Calculations on a pair made of a substitutional zinc atom and a substitutional germanium atom in Si (elemental silicon) (charge -1, spin 1/2, about Cs symmetry, nucleus: Si with 3 Si at 2.33 to 2.36 Å and 1 Zn at 2.35 Å, 3.88 Å from the atom with the most spin, mean of 2 alike) with HSE06 hybrid DFT (remark: sensitive to the k-mesh; the isotropic part lacks core polarization) yield an isotropic ²⁹Si hyperfine coupling a of -11.2 MHz and an axial ²⁹Si hyperfine coupling b (A∥ = a + 2b) of -4.15 MHz.